First-principles data

r²SCAN+D3(BJ)-ATM+SOC predicts that Rb4H4TeSSe2 in Cm has a formation energy per atom of -0.81 eV/atom. HSE gives SrPd2Sb (strontium palladium antimonide) in R-3m, #166 a formation energy per atom of -0.94 eV/atom. r²SCAN gives corundum-type O3Ti2 a formation energy per atom of -3.17 eV/atom. In the lab, it shows a formation enthalpy of -367 kcal/mol (corundum). r²SCAN+SOC gives LaScGa2 in P4/mmm a formation energy per atom of -0.65 eV/atom. PBEsol+D3 gives AlBInP3 in Cm, #8 a formation energy per atom of -0.25 eV/atom. GGA-PBEsol predicts that MgHg2Zn2Se5 (magnesium mercury zinc selenide) in Imm2, #44 has a formation energy per atom of -0.57 eV/atom. HSE gives Cs2AlH5 in P4/mmm a formation energy per atom of -0.27 eV/atom. rev-vdW-DF2 predicts that Rh2InSn3 in Fmm2 (remark: doubtful: it includes the strain energy of another functional's geometry) has a formation energy per atom of -0.25 eV/atom. GGA-PBEsol gives Cd3Se3TeZn in P3m1, #156 a formation energy per atom of -0.53 eV/atom. mBEEF gives CdCl2H2MgO2 in P3m1, #156 a formation energy per atom of -1.60 eV/atom. GGA-PBEsol gives Zr2PtRuSi2 (zirconium platinum ruthenium silicide) in Pmn21, #31 a formation energy per atom of -1.11 eV/atom. GGA-PBEsol gives As2Ga5InP4 in P1, #1 a formation energy per atom of -0.34 eV/atom.